Calculated properties

1. rhombohedral Hf<sub>5</sub>CN<sub>4</sub> [R-3m]: r²SCAN free-carrier plasma energy without interband screening 7.56 eV, lowest of the three principal unscreened plasma energies 6.89 eV, position of the lowest plasmon resonance 19.24 eV, negative of the ratio of the real to the imaginary part of the permittivity at 633 nm 6.6, opaque-surface solar absorptance α<sub>sol</sub> 17 %, visible light transmission (VLT) through a 10 nm film 71 %
2. tetragonal ZrTi<sub>2</sub>Pt<sub>4</sub>Sb<sub>4</sub> [I-42m]: GW (G0W0 from r2SCAN) calculated E<sub>g</sub> 1.2 eV
3. orthorhombic Ta<sub>3</sub>VMo<sub>8</sub> [Immm]: r²SCAN volume-normalized absorption cross section of a small nanosphere in water (400–700 nm) 10 μm²/μm³, volume-normalized absorption cross section of a small nanosphere in water (700–1350 nm) 4.0 μm²/μm³
4. RbCdHfF7 [Cmcm]: r²SCAN electron occupation of the 2p subshell per fluorine atom 5.7, F 2p-band center vs. VBM (occupied states) -1.89 eV